First-principles data

r²SCAN+rVV10//rev-vdW-DF2 gives the reaction AlH(dmap)* → AlH* + dmap* on Al-terminated θ-CuAl2(001) (dmap: 1-dimethylamino-2-propoxide) (remark: the same calculation in rev-vdW-DF2 missed its lab check; DFT didn't follow the whole path) an E$_a$ from the adsorbed reactant of 1.48 eV.
r²SCAN+rVV10 predicts that a Si atom (in CH3Cl2Si; bonded to C and 2 Cl, and to Ni of the surface) of reacted SiMeCl3 (split into CH3Cl2Si (on Ni) and Cl (on Al and Ni)) on bare NiAl(110) (coverage 1.08 per nm²) (remark: other products may be lower) has a Si-C bond distance of 1.86 Å, a minimum bond distance r$_{min}$(Si–Cl) of 2.15 Å, a distance from Si to its farthest bonded Cl neighbor of 2.18 Å, a distance from adsorbate Si to the bonded surface Ni atom of 2.18 Å and a perpendicular height above the outermost heavy atom of the adsorbate-free substrate of 2.1 Å.
B2GP-PLYP-D3(BJ)//ωB97X-D3(BJ) predicts that the gas-phase ion-pair formation e⁻ + Co(SiH3)(CO)4 → Co(CO)4⁺ + SiH3⁻ + e⁻ (remark: not checked against measurements; the double hybrid and the other functionals disagree; a ground state's spin is unsure) has a thermochemical onset at 0 K of 10.81 eV.
PBEsol on HSE06 geometries gives substitutional copper on the silicon site (CuSi) in zinc-blende Si$_{0.5}$Ge$_{0.5}$ (an ordered alloy, charge -2, spin 1/2, about Cs symmetry, nucleus: Si with 4 Ge at 2.39 to 2.41 Å, 5.96 Å from the atom with the most spin) a net spin within the atom's Voronoi cell of 0.011 electrons.
transition-state theory on r²SCAN+rVV10 with PBEsol's prefactor predicts that an isolated W adatom on Ru(0001) whose top layer contains Sn at a fraction of 1/4 (remark: not checked against measurements; the slab's magnetism may be an artefact; the added element's arrangement is assumed; the prefactor is assumed, and may be tenfold off) has a rate constant k$_{ex}$(25 °C) per path for exchange with a surface atom of 8.1e-22 s⁻¹, a rate constant k$_{ex}$(100 °C) per path for exchange with a surface atom of 4.5e-15 s⁻¹, a rate constant k$_{ex}$(250 °C) per path for exchange with a surface atom of 2.2e-07 s⁻¹ and a rate constant k$_{ex}$(400 °C) per path for exchange with a surface atom of 0.0039 s⁻¹.
ωB97M-V//ωB97X-D3(BJ) gives ReO$_2$Cl$_2$⁻(g) → ReOCl$_2$(g) + O⁻(g) (remark: not checked against measurements) a ΔE$_{diss}$(0 K) of 6.99 eV.
r²SCAN ΔSCF on r²SCAN+rVV10 geometries predicts that an N atom (in N2, which has no bond to the surface; bonded to N; accepting an H bond from O; one of 2 alike) of reacted N2O (split into N2 (with no bond to the surface) and OH (with H from the slab, on Si)) on hydrogen-terminated 4H-SiC(0001) with a single Si–H bond on every outermost Si atom (coverage 1.02 per nm²) (remark: not checked against measurements; other products may be lower; less sure, as electrons probably drifted into a level that the hole pulls down; a charge-transfer final state, so the main line may lie higher) has a ΔE$_B$(N 1s) relative to N-bound N in N$_2$O gas of -1.08 eV and a N 1s binding-energy shift due to final-state effects (relative to N bonded to N in N$_2$O gas) of -1.94 eV.
ωB97M-V//ωB97X-D3(BJ) predicts that the process e⁻ + TiF(OH) → TiF⁻ + OH (DEA, gas phase) (remark: not checked against measurements) has a thermochemical onset at 0 K of 4.23 eV.
PBEsol ΔSCF on r²SCAN+rVV10 geometries predicts that a Cl atom (in Cl3Nb; bonded to Nb, and to Ru of the surface) of reacted NbCl5 (split into Cl3Nb (on Al and Ru) and 2 × Cl (on Al and Ru)) on bare RuAl(110) surface (coverage 1.00 per nm²) (remark: not checked against measurements; other products may be lower) has a ΔE$_B$(Cl 2p3/2) vs. the mean for inequivalent Nb-bound Cl in NbCl$_5$(g) after adding the work function Φ of the adsorbate-free surface of -2.19 eV.
scalar-relativistic Hartree-Fock gives an isolated neutral Ru–Lu atom pair (lowest electronic state found, relative to the separate atoms) (remark: not checked against measurements) an interaction energy at a separation of 1.4 Å of 29.18 eV, an interaction energy at a separation of 1.5 Å of 17.75 eV, an interaction energy at a separation of 1.6 Å of 10.80 eV, an interaction energy at a separation of 1.8 Å of 4.214 eV and an interaction energy at a separation of 2 Å of 1.672 eV.
r²SCAN+rVV10 gives the reaction O-SiMe3* + InMe3 → O-InMe2* + SiMe4 (inhibitor's displacement; following O-H* + SiMe3(NMe2) → O-SiMe3* + HNMe2; the grafted Si is bonded to one O of the surface) on α-cristobalite SiO$_2$(101) with 4.9 single Si-OH groups per nm² (1.63 nm² cell) a R(In-O) in the transition-state geometry, new bond of 4.37 Å, a R(Si-C) in the transition-state geometry, new bond of 2.29 Å, a TS bond length of the Si–O bond that is cleaved of 1.85 Å, a TS bond length of the In–C bond that is cleaved of 2.33 Å and a lower bound on the imaginary mode frequency at the first-order saddle point of 330 cm⁻¹.
r²SCAN with semicore states predicts that an In atom (bonded to 5 O at 2.05 to 2.35 Å) in a-InGaZnO$_4$ (cooling rate 3 K/ps) (defect-free, quenched sample 5) (remark: such values missed their lab check, which had only other elements; a learned potential made the glass) has an indium-115 quadrupolar coupling C_Q of -317 MHz.
LAK predicts that Pd2Al [Pnma] (r2SCAN structure, axes b < a < c) has a ρλ along the a axis at constant λ of 18.7 ×10⁻¹⁶ Ω m², a b-axis ρ₀λ figure of merit in the constant-mean-free-path approximation of 10.9 ×10⁻¹⁶ Ω m², a ρλ along the c axis at constant λ of 10.7 ×10⁻¹⁶ Ω m² and a resistivity-mean free path product ρλ in the constant-λ approximation (from the orientationally averaged conductivity) of 12.6 ×10⁻¹⁶ Ω m².
PBE0-D3(BJ)//ωB97X-D3(BJ) predicts that the electron-impact fragmentation of TiF$_2$Cl gas into the cation TiF$_2$⁺ and the atomic anion Cl⁻ (remark: not checked against measurements) has a thermochemical onset at 0 K of 9.13 eV.
r²SCAN+rVV10//rev-vdW-DF2 predicts that the reaction Ir(CH3CH(CH2)CH3)(CO)3* → Ir(CH3C(CH2)CH3)(CO)3* + H* on Al/Ir-terminated IrAl(110) (remark: the same calculation in rev-vdW-DF2 missed its lab check; further bonds break past the saddle) has an E$_a$ from the adsorbed reactant of 0.74 eV.
RPBE//r²SCAN+rVV10 gives the reaction IiPr → C9H15N2* + H* (by C-H scission; IiPr = 1,3-diisopropylimidazol-2-ylidene) on bare W(110) slab (1.13 nm² cell) (remark: not checked against measurements) a reaction energy from the separated reactants to the adsorbed products of -1.45 eV.